DFT results

1. VWIrRh5 (Amm2, no. 38): HSE longitudinal sound speed in the polycrystalline material 6.164 km s⁻¹, polycrystalline transverse sound velocity 3.398 km s⁻¹, Debye temperature from elastic constants 472.5 K
2. MgYAgAu (I4/mmm, no. 139): GGA-PBEsol longitudinal sound speed in the polycrystalline material 3.754 km s⁻¹, polycrystalline transverse sound velocity 1.894 km s⁻¹, Debye temperature from elastic constants 232.4 K
3. Ta4V4Ga3Ge (P2/m, no. 10): GGA-PBEsol longitudinal sound speed in the polycrystalline material 5.505 km s⁻¹, polycrystalline transverse sound velocity 3.095 km s⁻¹, Debye temperature from elastic constants 417.4 K
4. Rb2LiCdF6 (Fm-3m, no. 225): GGA-PBEsol longitudinal sound speed in the polycrystalline material 3.908 km s⁻¹, polycrystalline transverse sound velocity 2.062 km s⁻¹, Debye temperature from elastic constants 279.5 K
5. BaEu3H4Cl4 (I4mm, no. 107): GGA-PBEsol longitudinal sound speed in the polycrystalline material 3.763 km s⁻¹, polycrystalline transverse sound velocity 2.147 km s⁻¹, Debye temperature from elastic constants 267.6 K
6. ordered Hf0.5Zr0.5W2 (F-43m, no. 216): MACE-MPA-0 (machine-learned potential) longitudinal sound speed in the polycrystalline material 4.936 km s⁻¹, polycrystalline transverse sound velocity 2.467 km s⁻¹, Debye temperature from elastic constants 310.7 K
7. ordered Li2BaAs0.5P1.5 (Amm2, no. 38): r²SCAN longitudinal sound speed in the polycrystalline material 5.112 km s⁻¹, polycrystalline transverse sound velocity 3.261 km s⁻¹, Debye temperature from elastic constants 388.4 K
8. Ba6ZrO8 (Fm-3m, no. 225): rigid-ion Morse (force field) longitudinal sound speed in the polycrystalline material 4.271 km s⁻¹, polycrystalline transverse sound velocity 2.409 km s⁻¹, Debye temperature from elastic constants 288.8 K
9. Zn2HfO4 (Pbam): GGA-PBEsol longitudinal sound speed in the polycrystalline material 5.734 km s⁻¹, polycrystalline transverse sound velocity 2.799 km s⁻¹, Debye temperature from elastic constants 413.3 K
10. Co4PdNi (Amm2, no. 38): GGA-PBEsol longitudinal sound speed in the polycrystalline material 6.053 km s⁻¹, polycrystalline transverse sound velocity 3.178 km s⁻¹, Debye temperature from elastic constants 473.0 K
11. Zr4Pd3PtIn8 (I4/mmm, no. 139): GGA-PBEsol longitudinal sound speed in the polycrystalline material 4.357 km s⁻¹, polycrystalline transverse sound velocity 2.223 km s⁻¹, Debye temperature from elastic constants 276.8 K
12. Fe3Co3Pt2 (Fmmm, no. 69): r²SCAN (remark: doubtful: it relaxed to a cell whose proportions differ from the given one's by over 8%) longitudinal sound speed in the polycrystalline material 4.919 km s⁻¹, polycrystalline transverse sound velocity 2.450 km s⁻¹, Debye temperature from elastic constants 350.7 K
13. Ga2InB3AsSb5 (Pmm2, no. 25): PET-OMAD-S (machine-learned potential) longitudinal sound speed in the polycrystalline material 4.421 km s⁻¹, polycrystalline transverse sound velocity 2.434 km s⁻¹, Debye temperature from elastic constants 285.5 K
14. La4Zn4SiGe3 (C2): GGA-PBEsol longitudinal sound speed in the polycrystalline material 4.811 km s⁻¹, polycrystalline transverse sound velocity 2.907 km s⁻¹, Debye temperature from elastic constants 340.9 K
15. Be3Mn4Si3O12S (P-43n, no. 218): PET-OMat-S (machine-learned potential) (remark: not the ground state) longitudinal sound speed in the polycrystalline material 7.367 km s⁻¹, polycrystalline transverse sound velocity 3.765 km s⁻¹, Debye temperature from elastic constants 536.3 K
16. Cs2ThI6 (Fm-3m, no. 225): PET-MAD-S 1.6 (machine-learned potential) longitudinal sound speed in the polycrystalline material 1.958 km s⁻¹, polycrystalline transverse sound velocity 1.176 km s⁻¹, Debye temperature from elastic constants 105.3 K
17. spinel MgGa2O4 (Fd-3m): GGA-PBEsol longitudinal sound speed in the polycrystalline material 7.362 km s⁻¹, polycrystalline transverse sound velocity 3.879 km s⁻¹, Debye temperature from elastic constants 590.6 K
18. ordered Sc3AsSe0.5S1.5 (C2, no. 5): GGA-PBEsol longitudinal sound speed in the polycrystalline material 6.304 km s⁻¹, polycrystalline transverse sound velocity 3.633 km s⁻¹, Debye temperature from elastic constants 454.8 K
19. B20 PtAl (P213): PET-OMat-S (machine-learned potential) longitudinal sound speed in the polycrystalline material 4.758 km s⁻¹, polycrystalline transverse sound velocity 2.438 km s⁻¹, Debye temperature from elastic constants 330.9 K
20. Zr8AlIn3 (Imm2): GGA-PBEsol longitudinal sound speed in the polycrystalline material 4.965 km s⁻¹, polycrystalline transverse sound velocity 2.672 km s⁻¹, Debye temperature from elastic constants 320.9 K
21. B2Al8P2Sb7As (Pm): MACE-MPA-0 (machine-learned potential) longitudinal sound speed in the polycrystalline material 4.988 km s⁻¹, polycrystalline transverse sound velocity 2.591 km s⁻¹, Debye temperature from elastic constants 296.1 K
22. Ti2CrCo (Fm-3m, no. 225): MACE-MPA-0 (machine-learned potential) longitudinal sound speed in the polycrystalline material 6.374 km s⁻¹, polycrystalline transverse sound velocity 3.294 km s⁻¹, Debye temperature from elastic constants 463.1 K
23. TiMnAl2 (P4/mmm, no. 123): GGA-PBEsol longitudinal sound speed in the polycrystalline material 7.232 km s⁻¹, polycrystalline transverse sound velocity 4.229 km s⁻¹, Debye temperature from elastic constants 576.3 K
24. Cu4CoSnSiS7 (P1): r²SCAN (remark: not the ground state) longitudinal sound speed in the polycrystalline material 5.418 km s⁻¹, polycrystalline transverse sound velocity 2.821 km s⁻¹, Debye temperature from elastic constants 355.2 K